With r2SCAN meta-GGA, we obtain for the Zr-decorated bcc Mo Σ3(110) twist GB (0.84 nm² per solute atom) (remark: this method missed its lab check) an energy change on moving the solute from a substitutional site in bulk Mo to the most stable segregation site of 0.02 eV. With RPBE, we obtain for Sn at the coincidence interface of Mo(110) with O-terminated α-quartz SiO2(0001) (one solute atom per 1.19 nm², matched at 17:6 surface cells, rotated by 4.7°, SiO2 strained by -0.9% and -4.3%) (remark: not checked against measurements; an idealized interface, with no sites tried inside the SiO2; the partner has distorted) an energy change on moving the solute from a substitutional site in bulk Mo to the most stable segregation site of -0.55 eV.